## AsOCl (C2, No. 5)
r2SCAN+rVV10 results
electron effective mass: 0.97 m_e

## Sr3TiVO7 (I4mm, No. 107)
r2SCAN+U results
electron effective mass: 1.80 m_e

## Bi2V3(PO4)6 (P1, No. 1)
r2SCAN+U results
electron effective mass: 36.00 m_e

## EuScGe2O7 (C2, No. 5)
DFT (r2SCAN) results
electron effective mass: 19.00 m_e

## ZrGeTe4 (Cmc21)
r2SCAN+rVV10 results
electron effective mass: 0.41 m_e

## Fr2NaTmCl6 (Fm-3m)
r2SCAN+rVV10 results
electron effective mass: 1.60 m_e

## Na3Tb3ZrS8 (R-3m, No. 166)
DFT (r2SCAN) results
electron effective mass: 0.77 m_e

## AgBiGe2Se6 (C2/c, No. 15)
r2SCAN+rVV10 results
electron effective mass: 0.36 m_e